Calculated properties

With Boltzmann equation in PET-MAD, on a structure that the potential relaxed and DFT didn't, we obtain for BaSnF6 [R-3] (temperature: 300) a directionally averaged lattice contribution to the thermal conductivity at 300 K (MLFF + BTE) of 1.87 W/(m K), a κL along the highest-κL direction (BTE, MLIP, 300 K) of 2.36 W/(m K), a lattice thermal conductivity along the least conductive direction at 300 K (BTE, machine-learned potential) of 1.63 W/(m K), a MLIP-based Boltzmann-transport lattice thermal conductivity anisotropy (highest/lowest direction) at 300 K of 1.45, a κL,avg (300 K, isotopically pure, BTE, MLIP) of 1.88 W/(m K) and an average phonon linewidth as a percentage of frequency at 300 K from a BTE calculation with a machine learning potential (MLP) of 3.7 %.
Calculations on PbTe [P63/mmc] (temperature: 600, bands: hse06, doping: 20) with Boltzmann transport in two models of scattering (r2SCAN's bands fitted to HSE06's, with spin-orbit coupling) yield a two-signed Seebeck coefficient at 600 K of -27 μV K⁻¹.
With DFT-LDA, we obtain for Ag₅Y₃ [#189] a mass density of 7.90 g/cc and a DOS at the Fermi level of 0.69 per eV per atom.
With DFT (PBEsol), we obtain for ErO₆Sc₃ [#9] (remark: without LO-TO splitting) a maximum zone-center phonon frequency (no LO-TO splitting) of 647 1/cm.
Calculations on hydrogen bromide [#36] with HSE06 hybrid DFT yield an enthalpy of formation of -0.3 eV per atom.
Calculations on NaBaPO4 [P3m1] with r2SCAN meta-GGA yield a V/N of 14 Å³ per atom.
Calculations on LiPt2Be [Fm-3m] with r2SCAN meta-GGA yield a lowest principal value of ρe-ph at 300 K from the r2SCAN functional of 2.69 micro-ohm cm, a ρ_max/ρ_min over crystal directions in r2SCAN of 1, a phonon-limited resistivity at 77 K from the Ziman formula (r2SCAN) of 0.39 micro-ohm cm, a temperature coefficient of resistivity (TCR) due to electron-phonon scattering at 300 K, calculated with r2SCAN of 0.397 % per K, a Drude mean free time of electrons at 300 K from the r2SCAN functional of 30.0 fs and a r2SCAN plasma frequency of 7.79 eV.
With G0W0@r2SCAN (with r2SCAN's spin-orbit coupling added), we obtain for GaSi2P [R3m] a computed G0W0+SOC direct band gap of 2.11 eV and a computed energy of the minimum direct gap above Eg in G₀W₀ with SO coupling of 0.47 eV.
Calculations on NaLi3S2 [P4/nmm] with r2SCAN+rVV10 yield a magnetic moment per atom of 0.0 Bohr magnetons per atom.
Calculations on CaGaLi [#62] (wavelength: 350, thickness: 10) with PBEsol, from the optical spectrum yield a Drude plasma frequency of 3.52 eV.
With r2SCAN meta-GGA, we obtain for Pb(HCO₂)(OH) [#2] a mass density of 5.08 g/cc, an energy relative to the most stable decomposition products of 107 meV atom⁻¹ and a cohesive energy (E_coh) of 4.44 eV per atom.
With PBEsol, quasi-harmonic to first order, we obtain for NdZn [Pm-3m] a mean linear thermal expansivity at 300 K calculated with the PBEsol functional of 13.3 10⁻⁶/K, an average αL (PBEsol, 300–1000 K) of 13.8 10⁻⁶/K and an average Grüneisen parameter at 300 K (PBEsol) of 1.32.
With HSE06 hybrid DFT, we obtain for barite-type rubidium perchlorate a computed Eg of 7.8 eV.
With r2SCAN meta-GGA, we obtain for Cu₃HSr₃Zn [#160] an enthalpy of formation of -0.2 eV per atom.
Calculations on NaO₄Pt₃ [#223] with r2SCAN with the coupling to phonons yield a γ (r2SCAN) of 2.53 mJ/(mol K²).
With r2SCAN meta-GGA, we obtain for Cu₂P₅Si₃ [#5] an enthalpy of formation of -0.2 eV per atom.